monoclinic C₁₀H₁₆CuIN₄S₂ [#15] / r²SCAN+rVV10 shifted to the HSE06 gap / onset of direct absorption at 1 per μm: 4.22 eV / computed onset above band gap: 0.12 eV / onset of direct absorption at 10 per μm: 4.28 eV / direct absorption at 589 nm: 0.00 per μm / efficiency of an ideal solar cell 0.5 μm thick by direct absorption: 0.0 %
orthorhombic Y₅Bi [#65] / r2SCAN / mean Bader charge (Bi): -1.99 e
cubic VFeRuSi [#216] / r2SCAN / absorption of a small sphere in water (400 to 700 nm): 8.2 μm²/μm³ / absorption of a small sphere in water (700 to 1350 nm): 3.3 μm²/μm³
Rh2CrSi [I4/mmm] / r2SCAN / magnetic moment: 0.00 μB per atom
hexagonal Hf₄C₃S [#194] / r2SCAN / field gradient Vzz (S): 3.53 ×10²¹ V/m² / field gradient's asymmetry (S): 0.00 / quadrupole coupling size (S): 5.93 MHz / highest NQR line (S): 2.96 MHz
rhombohedral Ca₂Y₂Zn₃ [#166] / r2SCAN / states at the Fermi level: 0.46 per eV per atom
rhombohedral TlIn₂GaF₆ [#148] / HSE06 / computed band gap: 3.42 eV
orthorhombic Sr₄Y₂Fe₆O₁₅ [#42] / r²SCAN+U / magnetic moment: 0.00 μB per atom